Simulation summary

Q: What does RPA@r2SCAN give for GaAlRh2Ge (space group Cm, no. 8)?
A: The energy of mixing from Rh2Ga2Ge and Rh2Al2Ge in the P-3m1 structure is -3.707 meV/atom.